First-principles data

PBEsol ΔSCF on r²SCAN geometries predicts that F on O's site next to a vacancy of O in ZrSiO4 [I41/amd] (charge +1, atom: O with 1 Si at 1.65 Å and 2 Zr at 2.14 to 2.25 Å, 2.4 Å from the defect) (remark: such values missed their lab check) has a ΔBE(O 1s) vs. defect-free bulk of 0.40 eV.